With r²SCAN, we obtain for CaTiPb2O6 (calcium titanium lead oxide) [F-43m, cubic] an energy of formation of -2.15 eV per atom.

Calculations on double perovskite NbScBa2O6 with SevenNet-0+D3(BJ) (machine-learned potential) yield an energy of formation of -3.20 eV per atom.

With PBEsol, we obtain for Cd4S2SeTe [R3m, rhombohedral] an energy of formation of -0.43 eV per atom.

With PBEsol, we obtain for GaIn5P2As4 [P4mm, tetragonal] an energy of formation of -0.02 eV per atom.

Calculations on PbSn2ZnTe4 (lead tin zinc telluride) [Pmm2, orthorhombic] with SevenNet-0 (machine-learned potential) yield an energy of formation of -0.30 eV per atom.

With PBEsol, we obtain for TaInP2O8 [C2/m, monoclinic] an energy of formation of -2.32 eV per atom.

With HSE06, we obtain for Al3InNAs3 [P3m1, trigonal] (remark: doubtful: it includes the strain energy of another functional's geometry) an energy of formation of -0.30 eV per atom.

Calculations on TaWZr2S8 (tantalum tungsten zirconium sulfide) [P3m1, trigonal] with r2SCAN+D3(BJ) yield an energy of formation of -1.33 eV per atom.

With r²SCAN, we obtain for intermetallic LaLu2Ni4Zn2 [C2/m, monoclinic] an energy of formation of -0.44 eV per atom.

Calculations on intermetallic Pt4Cu3Al [I4/mmm, tetragonal] with PET-OMAD-S (machine-learned potential) yield an energy of formation of -0.44 eV per atom.

With PBEsol, we obtain for scheelite-type ZnSrF4 an energy of formation of -3.10 eV per atom.

Calculations on Li4PtO4 (lithium platinum oxide) [I4/m, tetragonal] with RPA@r2SCAN yield an energy of formation of -1.51 eV per atom.

Calculations on LiScPb2O6 (lithium scandium lead oxide) [P-31m, trigonal] with PBEsol yield an energy of formation of -1.68 eV per atom.

With LDA, we obtain for Li4RuO4 [I4/m] an energy of formation of -1.85 eV per atom.

Calculations on Zr5Se4 (zirconium selenide) [I4/m, tetragonal] with BEEF-vdW (remark: doubtful: it includes the strain energy of another functional's geometry) yield an energy of formation of -1.10 eV per atom.

With AM05, we obtain for intermetallic CaPt2ZnGa [P4/nmm, tetragonal] an energy of formation of -0.76 eV per atom.